At the r2SCAN meta-GGA level, an O atom (bonded to 1 In, 1 Ga and 2 Zn; 2.60 Å from the defect) at an O vacancy holding one H (charge -1; as H on metal; the missing O was bonded to 2 In and 1 Ga; nearest metals In at 2.0 Å, In at 2.1 Å, Ga at 2.1 Å, Zn at 2.7 Å and Zn at 3.2 Å) in amorphous In-Ga-Zn oxide (In:Ga:Zn = 2:1:1) (remark: such values missed their lab check; a learned potential made the glass; it may ionize in a larger cell; metals trap two of the electrons, and in HSE06 such forms are almost never as stable as charge +1) shows a ¹⁷O quadrupole coupling C_Q (eQV_zz/h) of -3.38 MHz and a quadrupolar asymmetry of 0.88.
According to HSE06 on r²SCAN geometries, an O atom (bonded to 1 Ga and 3 Zn; 3.25 Å from the defect) at an O vacancy (charge +2; the missing O was bonded to 1 Ga and 3 Zn; nearest metals Ga at 1.8 Å, Zn at 2.2 Å, Zn at 2.3 Å, Zn at 2.3 Å and Zn at 3.1 Å) in amorphous Ga-Zn oxide (Ga:Zn = 1:2) (remark: such values missed their lab check; a learned potential made the glass) has a ¹⁷O quadrupole coupling C_Q (eQV_zz/h) of 3.28 MHz.
At the r2SCAN meta-GGA level, an O atom (bonded to 3 In and 1 Ga; 3.02 Å from the defect) at an O vacancy holding one H (charge -1; as H on metal; the missing O was bonded to 2 In and 1 Ga; nearest metals Ga at 1.6 Å, In at 1.9 Å, In at 2.4 Å, In at 3.1 Å and Ga at 3.1 Å) in amorphous In-Ga-O with In:Ga = 2:1 (remark: such values missed their lab check; a learned potential made the glass; metals trap two of the electrons, and in HSE06 such forms are almost never as stable as charge +1) shows a ¹⁷O quadrupole coupling C_Q (eQV_zz/h) of -3.01 MHz and a quadrupolar asymmetry of 0.47.
According to LAK on r²SCAN geometries, an O atom (bonded to 1 In and 3 Ga at 1.91 to 2.33 Å) in In-Ga-Zn oxide (amorphous, 3:1:1 metal atomic ratio) (defect-free, quenched sample 8) (remark: such values missed their lab check; a learned potential made the glass) has a ¹⁷O quadrupole coupling C_Q (eQV_zz/h) of 3.21 MHz.